Task: estimate the DFT-r2SCAN result for Sr$_{2}$PtRhO$_{6}$ [No. 12].
Answer: electrons per atom (filled shells, Pt 5d) 7.6, band centre from the valence band top (filled shells, Pt 5d) -4.19 eV, electrons per atom (filled shells, Rh 4d) 7.0, band centre from the valence band top (filled shells, Rh 4d) -3.45 eV, electrons per atom (filled shells, O 2p) 5.0 and band centre from the valence band top (filled shells, O 2p) -3.34 eV

Task: estimate the DFT-r2SCAN result for ScZr5Ir6 [C2/m].
Answer: electrons per atom (filled shells, Sc 3d) 1.8, band centre from the Fermi level (filled shells, Sc 3d) -3.10 eV, electrons per atom (filled shells, Zr 4d) 3.0, band centre from the Fermi level (filled shells, Zr 4d) -3.23 eV, electrons per atom (filled shells, Ir 5d) 8.0 and band centre from the Fermi level (filled shells, Ir 5d) -3.30 eV